First-principles data

According to r²SCAN, the magnesium rhodium silicide MgRhSi (space group Pnma, #62) has a B$_{0}$ of 138 GPa.
At the r²SCANh level, As4 Bi1 Cd7 P12 Si8 (space group P1, #1) shows a crystal density of 4.44 g/cm^3 and an energy above the convex hull of competing phases of 69 meV per atom.
At the HSE06 level, the lead titanium niobium oxide Pb$_{8}$Ti$_{7}$NbO$_{24}$ (space group Pm$\bar{3}$m, #221) shows a ΔH$_{f}$ of -2.29 eV per atom.
At the r²SCAN level, DyCu5Ga7 (space group Imm2) shows an average volume per atom of 14.7 Å3/atom.
At the r²SCAN+rVV10 level, the (110) facet of Al2 C1 Te1 (space group I$\bar{4}$2d, #122) shows an E$_{surf}$ of 1.31 J m-2.
According to r²SCAN, the (221) surface of WAl31 (space group Pm-3m) has an E$_{surf}$ of 1.09 J m-2.
At the the study of adsorption in HSE06+D4 (starting from r²SCAN's structures) level, a hexagonal perovskite barium nickelate(10-10) slab shows an energy of adsorption of H$_{2}$O from the D4-corrected HSE06 hybrid functional of -0.98 eV, an energy of adsorption of NH$_{3}$ from the D4-corrected HSE06 hybrid functional of -0.68 eV and a H$_{2}$O adsorption energy minus NH$_{3}$ adsorption energy using HSE06 with Grimme's D4 dispersion correction of -0.30 eV.
According to r²SCAN, Ag1 Cu1 Si1 Te4 Zn1 (space group I$\bar{4}$, #82) has a crystal density of 5.72 g/cm^3, an energy above the convex hull of competing phases of 0 meV per atom and an E$_{coh}$ of 2.98 eV per atom.
According to r²SCAN, CaCu$_{2}$Al intermetallic (space group P6$_{3}$/mmc, #194) has a net magnetization of 0.00 μ_B/atom.
According to LDA, Cu24Al7Pb (space group Imm2) has a net magnetization of 0.00 μ_B/atom.
At the r²SCAN+rVV10 level, the (10$\bar{1}$2) facet of CaAl2Si2-type BaMg$_{2}$As$_{2}$ (space group P$\bar{3}$m1, #164) shows an E$_{surf}$ of 0.80 J m-2.
According to r²SCAN, the (10$\bar{1}$0) facet of ScAgIn intermetallic (space group P$\bar{6}$2m, #189) has an E$_{surf}$ of 1.12 J m-2.
At the HSE06 level, Br1 Cd1 Hg1 Sb1 (space group Pmma, #51) shows a calculated E$_{g}$^dir of 1.87 eV and a calculated electronic band gap E$_{g}$ with SOC included of 1.58 eV.
According to r²SCAN, the (112) facet of YZrPd$_{6}$ intermetallic (space group P4/mmm, #123) has an E$_{surf}$ of 1.71 J m-2.
At the PBEsol level, W$_{3}$Cr$_{5}$ intermetallic (space group Amm2, #38) shows a crystal density of 12.94 g/cm^3, an energy above the convex hull of competing phases of 104 meV per atom and a density of states at the Fermi level of 0.67 per eV per atom.
At the HSE06 level, F6 Sb1 Te2 (space group P$\bar{1}$, #2) shows a calculated E$_{g}$^dir of 1.54 eV.
According to r²SCAN, Fe$_{3}$Pd intermetallic (space group Fm$\bar{3}$m, #225) has a maximum on-site magnetic moment of 3.17 μ_B, a magnetization of 2.09 T, a spin polarization ratio at the Fermi energy (absolute value) of 57 % and a ferromagnetic stabilization energy relative to the lowest competing magnetic order of 171 meV per magnetic atom.
At the r²SCAN level, Zr2Co12Si7 (space group P-6) (remark: the magnetic order is undecided) shows a net magnetization of 0.00 μ_B/atom.
According to r²SCAN, the (001) facet of lead magnesium tin oxide PbMgSnO$_{3}$ (space group Pnma, #62) has an E$_{surf}$ of 0.39 J m-2.
At the RPBE level, Ta$_{8}$Ru intermetallic (space group I4/mmm, #139) (remark: −2.78 eV on another face) shows a DFT-RPBE adsorption energy E$_{ads}$ of N of -2.20 eV.
At the r²SCAN level, the silver niobium oxide AgNb$_{3}$O$_{8}$ (space group Ibam, #72) shows a shear modulus μ of 53 GPa and a Young's modulus E of 145 GPa.
At the r²SCAN level, BaYCuFeO5 (space group P4mm) shows a crystal density of 6.14 g/cm^3, an energy above the convex hull of competing phases of -7 meV per atom and an E$_{coh}$ of 5.65 eV per atom.
At the r²SCAN level, the scandium magnesium carbide Sc$_{8}$MgC$_{5}$ (space group C2/m, #12) shows a ΔH$_{f}$ of -0.55 eV per atom.
According to r²SCAN+rVV10, BiAl2S4 (space group P4/nnc) has an average volume per atom of 23.9 Å3/atom.
At the HSE06 level, In5As3Se3 (space group Pmm2) shows an average volume per atom of 29.9 Å3/atom.
According to PBE0, Al1 F48 K8 Li8 Pb7 (space group C2, #5) has a crystal density of 3.85 g/cm^3 and an energy above the convex hull of competing phases of 15 meV per atom.
At the RPBE level, the (001) facet of ordered Hf$_{0.8}$Zr$_{0.2}$N (space group I4/m, #87) shows an adsorption energy of intact H$_{2}$O (RPBE) of -0.40 eV.
At the G₀W₀@r²SCAN (with r²SCAN's spin-orbit coupling added) level, Mg3HgTe4 (space group I-42m) shows a minimum vertical band gap from one-shot GW with spin-orbit coupling of 2.59 eV and a smallest vertical gap minus band gap by single-shot GW including spin-orbit effects of 0.00 eV.
According to r²SCAN, HoAsSe (space group Pnma) has a crystal density of 8.03 g/cm^3, an energy above the convex hull of competing phases of -37 meV per atom and a density of states at the Fermi level of 0.01 per eV per atom.
According to r²SCAN+U, the lanthanum copper vanadium oxide La$_{8}$Cu$_{7}$VO$_{24}$ (space group Pm$\bar{3}$m, #221) has a net magnetization of 0.01 μ_B/atom.
At the HSE06 level, Bi4 Hf1 O18 Si5 (space group Pm, #6) shows a net magnetization of 0.00 μ_B/atom.
At the r²SCAN level, the (30$\bar{3}$1) facet of NdPt$_{3}$Al$_{2}$ intermetallic (space group P6/mmm, #191) shows an E$_{surf}$ of 1.64 J m-2.